DFT results

PBE run on AlGa5N6 (R3), -0.8% uniaxial strain along [0001] finished: unit-cell edge length a = 5.555 Å, cell length c = 15.51 Å, ρ = 5.524 g/cm^3, nearest-neighbor distance averaged over all atoms = 1.937 Å, smallest first-neighbour distance of aluminum = 1.906 Å, longest Al bond length in the first coordination shell = 1.910 Å
PBEsol run on AuIrLa2Si2 (Imm2), -1.5% uniaxial strain along [100] finished: unit-cell edge length a = 4.164 Å, b = 4.281 Å, cell length c = 14.67 Å, ρ = 9.185 g/cm^3, nearest-neighbor distance averaged over all atoms = 2.658 Å, smallest first-neighbour distance of gold = 2.493 Å
LDA run on Ag3Bi (Pm-3m) finished: unit-cell edge length a = 4.229 Å, ρ = 11.70 g/cm^3, nearest-neighbor distance averaged over all atoms = 2.990 Å, minimum nearest-neighbour distance for Bi = 2.990 Å
PBE run on Mg7Ti (Fm-3m) finished: unit-cell edge length a = 8.882 Å, ρ = 2.066 g/cm^3, nearest-neighbor distance averaged over all atoms = 3.140 Å
PBEsol run on CoGaHf (P-62m) finished: unit-cell edge length a = 6.836 Å, cell length c = 3.261 Å, ρ = 11.60 g/cm^3, nearest-neighbor distance averaged over all atoms = 2.530 Å, smallest first-neighbour distance of hafnium = 2.647 Å, longest Hf bond length in the first coordination shell = 2.913 Å
PBE run on ScNbFe4 (P-6m2), at 7.5 GPa finished: unit-cell edge length a = 4.798 Å, cell length c = 7.818 Å, ρ = 7.697 g/cm^3, nearest-neighbor distance averaged over all atoms = 2.520 Å, smallest first-neighbour distance of iron = 2.367 Å, longest Fe bond length in the first coordination shell = 2.431 Å
PBE+D3(BJ) run on ordered MoS1.5Te0.5 (P3m1), -0.75% uniaxial strain along [0001] finished: unit-cell edge length a = 3.232 Å, cell length c = 12.36 Å, ρ = 6.173 g/cm^3, nearest-neighbor distance averaged over all atoms = 2.457 Å, smallest first-neighbour distance of sulfur = 2.396 Å, longest S bond length in the first coordination shell = 2.419 Å
PBE run on TaNbCo4 (P-6m2), -0.8% biaxial strain in the (0001) plane finished: unit-cell edge length a = 4.728 Å, cell length c = 7.777 Å, ρ = 11.24 g/cm^3, nearest-neighbor distance averaged over all atoms = 2.491 Å, smallest first-neighbour distance of tantalum = 2.768 Å, longest Ta bond length in the first coordination shell = 2.914 Å
PBEsol run on La3Zn (Pm-3m) finished: unit-cell edge length a = 4.850 Å, ρ = 7.018 g/cm^3, nearest-neighbor distance averaged over all atoms = 3.429 Å
PBE run on KLaSi4 (Pmmm), +2% biaxial strain in the (100) plane finished: unit-cell edge length a = 3.938 Å, b = 4.771 Å, cell length c = 7.555 Å, ρ = 3.397 g/cm^3, nearest-neighbor distance averaged over all atoms = 2.679 Å, smallest first-neighbour distance of lanthanum = 3.309 Å
PBE+D3(BJ) run on ordered Sn0.5Ge0.5S1.75Se0.25 (P3m1), at 8 GPa finished: unit-cell edge length a = 3.485 Å, cell length c = 20.95 Å, ρ = 5.171 g/cm^3, nearest-neighbor distance averaged over all atoms = 2.476 Å, smallest first-neighbour distance of tin = 2.516 Å, longest Sn bond length in the first coordination shell = 2.621 Å
PBE run on InN2Y (P4/nmm), -1.6% uniaxial strain along [110] finished: unit-cell edge length a = 3.421 Å, cell length c = 9.470 Å, ρ = 6.947 g/cm^3, nearest-neighbor distance averaged over all atoms = 2.320 Å, smallest first-neighbour distance of indium = 2.259 Å, longest In bond length in the first coordination shell = 2.442 Å